Computed values

PBEsol ΔSCF on r2SCAN geometries predicts that a Zr_Cd center in CdTe (charge +2, atom: Cd with 4 Te at 2.81 to 2.98 Å, 4.7 Å from the defect) (remark: such values missed their lab check, which had only other elements) has a Cd 3d core-level shift (CLS) referenced to the ideal bulk crystal of 0.53 eV.